Calculated properties

| compound | system | theory | remark | result |
|---|---|---|---|---|
| Cu(cyclo[CCH2CH2CHCHCH2CH2CH])(hfac) adsorbed on Al/Cu-terminated θ-CuAl2(101) | hfac: hexafluoroacetylacetonate | rev-vdW-DF2 | - | net adsorbate charge (Bader partitioning of the electron density) -2.43 e; ΔΦ upon adsorption (1 adsorbate per 1.88 nm²) -0.30 eV; ω_max of the adsorbate (harmonic) 3090 cm⁻¹ |
| SiMeCl3 adsorbed on bare monoclinic HfO2(-111) | coverage 0.76 per nm², intact | r2SCAN+rVV10 | at best metastable, as a reacted form is lower in r2SCAN+rVV10 | Bader net charge on the adsorbed molecule or its fragments 0.08 e; vacuum-level change caused by the adsorbate 0.76 eV |
| NH2NH on Rh(111) with 9.9 preadsorbed CO per nm² | 1.01 nm² cell | rev-vdW-DF2 | - | net adsorbate charge (Bader partitioning of the electron density) 0.02 e; Δφ on adsorption -0.70 eV; ω_max of the adsorbate (harmonic) 3308 cm⁻¹ |
| O2 on Ru(0001) with 4.9 preadsorbed C2H5 per nm² | 1.02 nm² cell | rev-vdW-DF2 | an adsorbed state may be short-lived; the layer has a lower arrangement that the search missed; the search may have missed a lower arrangement of the layer | net adsorbate charge (Bader partitioning of the electron density) -0.89 e; Δφ on adsorption 0.41 eV; ω_max of the adsorbate (harmonic) 912 cm⁻¹ |